Q: What does HSE06 ΔSCF on r2SCAN+rVV10 geometries give for a C atom (in a molecule with no bond to the surface; bonded to H and 2 N) of intact adsorbed imidazole on non-crystalline SiO<sub>2</sub> carrying 4.1 OH per nm² of surface (adsorbate coverage of 0.69 per nm²) (remark: its lab check passed, but had no case like this; one small patch, and a learned potential made the glass; the surface is metastable, as it has a lower form)?
A: The C 1s XPS peak position on a binding-energy scale zeroed at the adsorbate-free surface's vacuum level and calibrated with one measured line is 291.91 eV.

Q: What does r2SCAN ΔSCF on r2SCAN+rVV10 geometries give for a C atom (bonded to H and 2 C, and to Ru of the surface; C-C 1.42 to 1.51 Å, C-surface Ru 2.17 Å) of intact adsorbed thiophene on Ru(0001), with a quarter layer of O in hcp hollows (2×2) (coverage 0.99 per nm²) (remark: its lab check passed, but had no case like this; partly dissociated, with a bond stretched by over 18%; a bond of the surface opens)?
A: The BE(C 1s) relative to the Fermi edge with single-line experimental calibration is 283.83 eV.